First-principles data

1. first transition state in the aqueous cleavage of the Sn-N bond of SnF3-NHSn(OH)3 (a cluster model of the oxidised surface of a nitride of Sn) by H2O2 (keeping its O-O bond), 3 further explicit waters, etchant at 1 mol/L, a path on which the metal first binds the new group; at this point: Sn-O forms: ωB97M-V/SMD//B3LYP-D4 Wiberg bond order (WBO) of the tin–nitrogen bond to the leaving group 0.59, intrinsic atomic orbital partial charge on the central tin atom 2.06 e, leaving N atom charge (IAO) -0.94 e, Wiberg bond order of the Sn–O bond being formed 0.08